{"compound": "dimerized Si0.5Ge0.5(100)-(2×1) with all dimer atoms singly capped by hydrogen", "system": "etch step (*Ge)GeH3 → *GeH + GeH2(g) (GeH2 leaving; once the site has reacted with 2 H2), 1.22 nm² surface cell", "method": "HSE06-D3(BJ)//r2SCAN+rVV10", "remark": "its k-points omit Γ, so the gap may be too wide; one random arrangement of the alloy; the saddle covers only part of the step", "calculated electronic gap of the thin slab model at the TS geometry, counting surface states [eV]": 2.15}
{"compound": "α-cristobalite SiO2(101) with 4.9 single silanols per nm²", "system": "reaction Sn-O-H* + InMe3 → Sn-O-InMe2* + CH4 (next cycle's ligand exchange; following O-H* + SnCl4 → O-SnCl3* + HCl and then O-SnCl3* + H2O → O-SnCl2(OH)* + HCl and then O-SnCl2(OH)* + H2O → O-SnCl(OH)2* + HCl and then O-SnCl(OH)2* + H2O → O-Sn(OH)3* + HCl; the grafted Sn is bonded to one O and one OH of the surface), 1.63 nm² cell", "method": "HSE06-D3(BJ)//r2SCAN+rVV10", "remark": "other bonds change too; the starting surface has a lower form", "calculated E_gap (thin slab, incl. surface states, TS) [eV]": 4.68, "calculated electronic gap of the thin slab model with its surface states following the reaction and release of any volatile product [eV]": 4.54, "slab HOMO energy vs. vacuum after reaction (any gas-phase product removed) [eV]": -7.25, "lowest unoccupied energy level of the product slab with respect to vacuum, without any gaseous by-product [eV]": -2.71}
{"compound": "NH2/NH-terminated β-Si3N4(0001) (6.0 and 6.0 nm⁻², respectively)", "system": "reaction N-H* + LaCp3 → N-La(C5H5)2* + CpH (first ligand exchange), 1.50 nm² supercell", "method": "r2SCAN+rVV10", "calculated gap between the highest occupied and lowest unoccupied levels of the unreacted thin slab (surface states included) [eV]": 3.70, "calculated electronic gap of the thin slab model with its surface states following the reaction and release of any volatile product [eV]": 3.61}
{"compound": "adsorbate-free AlAs(001)-c(4×4)β", "system": "reaction HCl(g) → Cl* + H* (dissociative adsorption) at the two atoms of one dimer (bare As and bare As), the dimer sits at the centre of its block, 1.28 nm² lateral cell", "method": "HSE06-D3(BJ)//r2SCAN+rVV10", "remark": "its k-points omit Γ, so the gap may be too wide", "calculated gap between the highest occupied and lowest unoccupied levels of the unreacted thin slab (surface states included) [eV]": 1.63, "ε_HOMO of the starting slab relative to the vacuum level [eV]": -5.55, "E_LUMO of the slab vs. vacuum (before the step) [eV]": -3.92, "calculated E_gap (thin slab, incl. surface states, TS) [eV]": 1.45, "calculated post-reaction bandgap of the thin slab with surface states included and the products still adsorbed [eV]": 1.34}
{"compound": "Si(100)-(2×1), with one F on each dimer atom", "system": "etch step (*Si)SiF3 + Br2(g) → *SiBr + SiBrF3(g) (Br2 breaking the last Si-Si back bond; once the site has reacted with 2 F2), 1.18 nm² cell", "method": "HSE06-D3(BJ)//r2SCAN+rVV10", "remark": "its k-points omit Γ, so the gap may be too wide; may include the relief of strain in an etched pit", "calculated E_LUMO − E_HOMO of the reacted thin slab (surface states counted, any gas product removed) [eV]": 2.03, "slab HOMO energy vs. vacuum after reaction, with any gas-phase product removed [eV]": -7.16, "vacuum-aligned lowest unoccupied level of the product slab, free of gaseous products [eV]": -5.13}
{"compound": "SiC (4H polytype, (000-1) surface, each top C singly H-terminated)", "system": "etch step (*Si)CH3 + *Si-H → *Si-*Si + CH4(g) (CH4 leaving, with a neighbour's H; once the site has reacted with 2 H2), 0.98 nm² surface cell", "method": "HSE06-D3(BJ)//r2SCAN+rVV10", "remark": "may include the relief of strain in an etched pit; on the hexagonally stacked one of this polytype's two terraces; other bonds change too", "calculated E_LUMO − E_HOMO of the reacted thin slab (surface states counted, any gas product removed) [eV]": 3.03, "slab HOMO energy vs. vacuum after reaction, with any gas-phase product removed [eV]": -4.13, "vacuum-aligned lowest unoccupied level of the product slab, free of gaseous products [eV]": -1.11}